2H-AgFeO2 (P63/mmc), (10-11) surface, ending in half a plane of Fe over O by r2SCAN+U -> E_CBM − E_SS (lowest unoccupied surface state) 0.26 eV, mean tensile surface stress (τ_11 + τ_22)/2 0.1 N/m
Mn2GeS4 (Pnma), (110) slab, outermost layer 2 S, subsurface GeS2 by DFT-r2SCAN -> E_CBM − E_SS (lowest unoccupied surface state) 0.91 eV, mean tensile surface stress (τ_11 + τ_22)/2 1.5 N/m
CaCu2O3 (Pmmn), (001) slab, outermost layer Ca, subsurface O by DFT-r2SCAN (remark: The ionisation energy lies outside the usual range, so it may be wrong) -> E_CBM − E_SS (lowest unoccupied surface state) 0.47 eV, mean tensile surface stress (τ_11 + τ_22)/2 -0.2 N/m
AgMnPO4 (P-1), (011) surface, ending in 2 O over 2 O and Ag2MnP2 by r2SCAN+U -> E_CBM − E_SS (lowest unoccupied surface state) 0.21 eV, mean tensile surface stress (τ_11 + τ_22)/2 2.1 N/m
RhSi3P3 (P21), (001) surface, ending in P over SiP by DFT-r2SCAN -> E_CBM − E_SS (lowest unoccupied surface state) 0.17 eV, mean tensile surface stress (τ_11 + τ_22)/2 1.4 N/m
La2SnO5 (Pnma), (001) surface, ending in O over O and Sn by DFT-r2SCAN -> E_CBM − E_SS (lowest unoccupied surface state) 0.15 eV, mean tensile surface stress (τ_11 + τ_22)/2 -2.1 N/m
orthorhombic antiperovskite Ba3SiO, (100) slab, outermost layer 2 Ba, subsurface Si by r2SCAN+rVV10 (remark: The ionisation energy lies outside the usual range, so it may be wrong) -> E_CBM − E_SS (lowest unoccupied surface state) 0.21 eV, mean tensile surface stress (τ_11 + τ_22)/2 0.7 N/m
alpha-Cu3V2O8, (011) slab, outermost layer Cu, subsurface O by DFT-r2SCAN -> E_CBM − E_SS (lowest unoccupied surface state) 0.60 eV, mean tensile surface stress (τ_11 + τ_22)/2 -1.3 N/m
MgGa2SnN4 (I-42m), (001) slab, outermost layer a half-occupied layer of Ga, subsurface 2 N by DFT-r2SCAN -> E_CBM − E_SS (lowest unoccupied surface state) 0.15 eV, mean tensile surface stress (τ_11 + τ_22)/2 -2.2 N/m
K2LiAlP2 (Ibam), (101) surface, ending in KP over LiAl by DFT-r2SCAN -> E_CBM − E_SS (lowest unoccupied surface state) 0.37 eV, mean tensile surface stress (τ_11 + τ_22)/2 0.3 N/m
MnTiSb2O8 (Cmmm), (100) slab, outermost layer 2 O, subsurface MnTiSb2O4 by r2SCAN+U -> E_CBM − E_SS (lowest unoccupied surface state) 0.18 eV, mean tensile surface stress (τ_11 + τ_22)/2 0.7 N/m
Ba2SrSb2 (P21/c), (010) surface, ending in Ba over Ba and Sr by r2SCAN+rVV10 -> E_CBM − E_SS (lowest unoccupied surface state) 0.11 eV, mean tensile surface stress (τ_11 + τ_22)/2 0.0 N/m
Cu3(AsO4)2 (P-1), (011) surface, ending in Cu over O by DFT-r2SCAN -> E_CBM − E_SS (lowest unoccupied surface state) 0.62 eV, mean tensile surface stress (τ_11 + τ_22)/2 -0.7 N/m
CaLa2PtO6 (P21/c), (10-1) slab, outermost layer O, subsurface O, O and La by DFT-r2SCAN -> E_CBM − E_SS (lowest unoccupied surface state) 1.79 eV, mean tensile surface stress (τ_11 + τ_22)/2 0.8 N/m
meyerhofferite (CaB3O3(OH)5·H2O), (001) slab, outermost layer H, subsurface H and O3H2 by r2SCAN+rVV10 -> E_CBM − E_SS (lowest unoccupied surface state) 0.15 eV, mean tensile surface stress (τ_11 + τ_22)/2 0.5 N/m
MnAlCrO4 (Imma), (110) surface, ending in half a plane of Mn over 2 O by r2SCAN+U -> E_CBM − E_SS (lowest unoccupied surface state) 0.56 eV, mean tensile surface stress (τ_11 + τ_22)/2 1.5 N/m
orthorhombic LaInO3, (001) slab, outermost layer 2 O, subsurface O by DFT-r2SCAN -> E_CBM − E_SS (lowest unoccupied surface state) 0.69 eV, mean tensile surface stress (τ_11 + τ_22)/2 1.7 N/m
Ca2BiFeO6 (C2/m), (110) slab, outermost layer a half-occupied layer of Bi, subsurface O by r2SCAN+U -> E_CBM − E_SS (lowest unoccupied surface state) 0.94 eV, mean tensile surface stress (τ_11 + τ_22)/2 1.3 N/m
Ba2H3Br (P-3m1), (10-10) surface, ending in half a plane of HBr over BaH by DFT-r2SCAN -> E_CBM − E_SS (lowest unoccupied surface state) 0.24 eV, mean tensile surface stress (τ_11 + τ_22)/2 -0.2 N/m
WO3 (P-421m), (100) slab, outermost layer a half-occupied layer of O, subsurface a half-occupied layer of O and W by DFT-r2SCAN -> E_CBM − E_SS (lowest unoccupied surface state) 0.12 eV, mean tensile surface stress (τ_11 + τ_22)/2 3.7 N/m
C20H28N8Na2NiO6 (P-1), (012) slab, outermost layer H (out of 3 H), subsurface NH (out of CNH), C (out of C2NH2), CH, CNH2 (out of C2NH2), OH, C (out of CNH), C2O, 2 H (out of 3 H) and Na by r2SCAN+rVV10 -> E_CBM − E_SS (lowest unoccupied surface state) 1.11 eV, mean tensile surface stress (τ_11 + τ_22)/2 0.0 N/m
MnPtF6 (R-3), (01-12) slab, outermost layer F, subsurface 2 F by r2SCAN+U -> E_CBM − E_SS (lowest unoccupied surface state) 0.12 eV, mean tensile surface stress (τ_11 + τ_22)/2 0.4 N/m
BaRh2(P2O7)2 (P-1), (010) surface, ending in half a plane of Ba over O by DFT-r2SCAN -> E_CBM − E_SS (lowest unoccupied surface state) 1.09 eV, mean tensile surface stress (τ_11 + τ_22)/2 0.2 N/m
Rb2Cu2TiS4 (P42/mcm), (100) surface, ending in half a plane of Cu over Rb by DFT-r2SCAN -> E_CBM − E_SS (lowest unoccupied surface state) 0.51 eV, mean tensile surface stress (τ_11 + τ_22)/2 0.1 N/m